Within r2SCAN meta-GGA, a dilute Ru solute in V2AlC MAX phase (P63/mmc) (remark: it replaces Al) is found to have a dissolution energy at saturation of 1.11 eV and a change in volume on solute incorporation of -0.4 Å³ per solute atom.
A niobium-for-zirconium substitution adjacent to a lanthanum-for-zirconium substitution in monoclinic zirconium(IV) oxide was studied in HSE06 hybrid DFT (remark: shallow levels aren't counted), where its minimum stable defect charge q equals -2 e.
Within r2SCAN+rVV10, hole self-trapping in C10H8CdN6S2 (Cmce) is found to have an energy gain upon self-trapping of 0.56 eV, a level position above the VBM of 1.42 eV and a lattice distortion energy of 0.86 eV.
Li on Sr's site in SrSc2S4 (Pnma) was studied in DD-RSH-CAM (remark: further charges may be stable), where its (+1/−1) charge transition level above the VBM equals 0.25 eV and its (+1/−1) charge transition level below the CBM equals 2.51 eV.
Within r2SCAN meta-GGA, a (100)-oriented UCo2P2 surface (P4/nmm) (terminated by UCo2P2 over UCo2P2) is found to have a surface energy σ of 1.63 J m-2.
Within r2SCAN meta-GGA, a substitutionally disordered alloy of Al0.875Mo0.125P (F-43m) is found to have an E_form of -0.57 eV atom⁻¹.
a (011)-oriented ScFe2Si2 surface (Pbcm) (terminated by Sc over Si, from the bulk band edges) was studied in r2SCAN meta-GGA, where its EA equals 3.97 eV.
Within r2SCAN+rVV10, a (110)-oriented diindium trisulfide surface (Cc) (terminated by S over S and In and, on the other side, terminated by S over In and S) is found to have a mean surface energy γ of 0.59 J m-2 and an azimuthally averaged mean surface stress (tensile > 0) of -0.1 N/m.
An antimony vacancy defect adjacent to a gallium vacancy defect in zinc blende gallium(III) antimonide (F-43m) was studied in HSE06 hybrid DFT (remark: v_Sb(-1) can rearrange into a lower defect; v_Sb can rearrange into a lower defect), where its complex binding energy (energy cost of separating the pair) for Fermi energy at the conduction band edge equals 0.88 eV.
Interstitial zinc (Zn_{i}) diffusion in ZnRuO4 (P2/c) (ion charge: 2, path: the easiest) was studied in r2SCAN on a learned potential's paths, where its migration energy equals 0.55 eV.
Within r2SCAN with HSE06 band edges, Zr(PO4)F (C2/c) is found to have a Fermi-level limit for hole doping measured upward from the top of the valence band of 1.66 eV and an n-type pinning energy below the conduction band minimum of 1.78 eV.
Within r2SCAN+U, quadruple perovskite CaCu3Mn4O12 (Im-3) is found to have an energy above the ground-state hull of 1 meV per atom and a D_calc of 5.72 g/cm^3.
RbNpBr6 (C2/m) was studied in r2SCAN+rVV10, where its calculated energy gap equals 0.66 eV.
Within r2SCAN+rVV10, a (011)-oriented C12H16CuN4O4 surface (P2_1/c) (terminated by H over 4 H (out of CH4), C (out of CH4) and C2H) is found to have an occupied surface-state level above the bulk VBM of 0.10 eV and a direction-averaged surface stress (tensile positive) of 0.2 N/m.
a (001)-oriented Hf2Nb2C3 surface (C2/m) (terminated by Nb over C) was studied in r2SCAN meta-GGA, where its surface energy σ equals 2.40 J m-2.
Within r2SCAN with HSE06 band edges, an antimony-for-germanium substitution in ilmenite-type magnesium metagermanate (R-3) is found to have a no. of unpaired e⁻ (charge +1) of 0.00, a no. of unpaired e⁻ (charge 0) of 1 and a no. of unpaired e⁻ (charge -1) of 0.00.